| Crystal | Symmetry | Functional | ρ_calc [g/cm3] | Energy relative to competing phases [meV/atom] | Cohesive energy (E_coh) [eV per atom] | Density of states at the Fermi level [per eV per atom] |
|---|---|---|---|---|---|---|
| In2IrO5 | Pc | DFT (r2SCAN) | 8.63 | 87 | 4.69 | 0.16 |